Task: estimate the r²SCAN result for PdCo2Nb2 (space group P4/mbm).
Answer: average volume per atom 14 A^3/atom

Task: estimate the r²SCAN result for BaPtSeO6 (space group P312).
Answer: valence-band separation Ev1 − Ev2 0.13 eV

Task: estimate the r²SCAN result for hexagonal ZrO (space group P-62m).
Answer: σ_abs/V for a small spherical nanoparticle in water at λ = 400–700 nm 11 μm²/μm³ and σ_abs/V for a small spherical nanoparticle in water at λ = 700–1350 nm 1.1 μm²/μm³

Q: What does r²SCAN give for Zn3Co8Hf (space group P3m1)?
A: The EFG tensor eigenvalue Vzz for Hf is -4.88 ×10²¹ V/m², the (Vxx − Vyy)/Vzz at the Hf site is 0.00, the absolute value of eQV_zz/h at the hafnium nucleus is 398 MHz and the Hf NQR frequency ν_NQR (highest line) is 85.2 MHz.

Task: estimate the r²SCAN result for Au4MnMg (space group P4/mmm).
Answer: Mn 3d contribution to N(EF) in states per eV per Mn atom 0.29 and Au 5d contribution to N(EF) in states per eV per Au atom 0.047

Task: estimate the r²SCAN shifted to the HSE06 gap result for TiMgAg2S4 (space group I-4).
Answer: refractive index for 589 nm light polarised normal to the c axis 2.80 and refractive index at 589 nm for light polarized along c 2.71

Q: What does r²SCAN give for RhCaP (space group I4_1md)?
A: The average volume per atom is 19 A^3/atom.

Q: What does r²SCAN give for Ru2CoY3 (space group P4/mmm)?
A: The mean atoms-in-molecules (AIM) charge on Y is 1.48 e, the mean atoms-in-molecules (AIM) charge on Co is -1.25 e and the mean atoms-in-molecules (AIM) charge on Ru is -1.59 e.

Task: estimate the r²SCAN result for MnPd3Al4 (space group P4/mmm).
Answer: nearest-neighbour Pd–Al distance 2.63 Å and nearest-neighbour Mn–Al distance 2.66 Å

Q: What does r²SCAN+rVV10 give for TiTa4S10 (space group R3m)?
A: The net spin moment is 0.2 μB/atom.

Q: What does r²SCAN+U give for RaNi3V2O10H2 (space group R-3m)?
A: The absolute value of eQV_zz/h at the hydrogen nucleus is 0.231 MHz and the H NQR frequency ν_NQR (highest line) is 0.173 MHz.

Task: estimate the r²SCAN+U result for InNiBi2O6 (space group Pc).
Answer: EFG tensor eigenvalue Vzz for Ni -1.99 ×10²¹ V/m², (Vxx − Vyy)/Vzz at the Ni site 0.84, absolute value of eQV_zz/h at the nickel nucleus 7.79 MHz, Ni NQR frequency ν_NQR (highest line) 4.33 MHz, EFG tensor eigenvalue Vzz for In -4.93 ×10²¹ V/m² and (Vxx − Vyy)/Vzz at the In site 0.54

Task: estimate the r²SCAN result for Zn8Ag3Ba3 (space group Immm).
Answer: σ_abs/V for a small spherical nanoparticle in water at λ = 400–700 nm 21 μm²/μm³ and σ_abs/V for a small spherical nanoparticle in water at λ = 700–1350 nm 6.3 μm²/μm³

Q: What does r²SCAN+U give for MnCd2Rb3F9 (space group P-3m1)?
A: The DOS effective mass md* of the conduction band is 0.49 m_e, the effective density of states in the conduction band at 300 K is 8.6e+18 cm⁻³, the separation between the lowest conduction band and the next one of the same spin is 1.73 eV, the effective mass of a hole (m*h) is 2.8 m_e, the DOS effective mass m*_DOS (holes) is 4.2 m_e and the VB effective density of states at 300 K is 2.2e+20 cm⁻³.

Task: estimate the r²SCAN result for ZnRhZr4 (space group I422).
Answer: average volume per atom 20 A^3/atom

Q: What does r²SCAN+U give for Ni2HgTeO6 (space group R3)?
A: The nearest-neighbour Te–O distance is 1.93 Å, the nearest-neighbour Ni–O distance is 2.04 Å and the nearest-neighbour Hg–O distance is 2.19 Å.

Task: estimate the r²SCAN result for BiCa4PO (space group I4mm).
Answer: O 2p orbital occupancy per atom 5.4 and normalized first moment of the occupied O 2p projected density of states about the VBM -3.78 eV

Q: What does r²SCAN give for LaIrAs (space group I41md)?
A: The elastic stiffness constant C11 is 160 GPa, the elastic stiffness constant C12 is 87.8 GPa, the elastic stiffness constant C13 is 111 GPa, the elastic stiffness constant C33 is 205 GPa, the elastic stiffness constant C44 is 31.8 GPa and the elastic stiffness constant C66 is 44.3 GPa.

Task: estimate the r²SCAN result for Sn2Y2Sr (space group P4/mbm).
Answer: logarithmic derivative of the magnetic moment with respect to volume 0.52 and K 50.8 GPa

Task: estimate the r²SCAN result for In4RhBa (space group Pmma).
Answer: R(450 nm) 55 %, R(550 nm) 61 %, R(633 nm) 60 % and R(650 nm) 60 %

Task: estimate the r²SCAN result for RuYGe2 (space group P2_1/m).
Answer: Re(ε) at 633 nm 2.5 and imaginary part of the dielectric function at 633 nm 17

Task: estimate the r²SCAN+U+rVV10 result for KFe2I8 (space group C2/m).
Answer: calculated band gap 0.8 eV

Q: What does r²SCAN give for InAuSm (space group P-62m) (remark: metallic, and in good metals electrons carry most of the heat)?
A: The B/G ratio is 2.39, the longitudinal speed of sound is 3.60 km/s, the transverse speed of sound is 1.86 km/s, the average speed of sound is 2.09 km/s, the TD is 217 K and the minimum lattice thermal conductivity is 0.50 W m⁻¹ K⁻¹.

Task: estimate the r²SCAN result for Zn3Cu3Ni2 (space group Pmmm).
Answer: formation energy from the elements -0.1 eV/atom